Simulation summary

r²SCAN ΔSCF on r²SCAN+rVV10 geometries predicts that an F atom (bonded to 2 Al of the surface) of reacted NF3 (split into NO (with O from the slab, with no bond to the surface) and 3 × F (on Al)) on amorphous Al2O3 with 7.2 F per nm² (coverage 0.90 per nm²) (remark: its lab check passed, but had no case like this; one small patch, and a learned potential made the glass; the surface is metastable, as it has a lower form; other products may be lower) has a binding energy Eb of the fluorine 1s level with respect to the vacuum level of the surface without adsorbates (calibrated to one measured line) of 693.37 eV.
ωB97M-V//ωB97X-D3(BJ) gives the gas-phase dissociative electron attachment e⁻ + RhCp(CO)(N2) → RhCp(CO)⁻ + N2 (remark: not checked against measurements) a 0 K thermochemical threshold energy of -0.50 eV.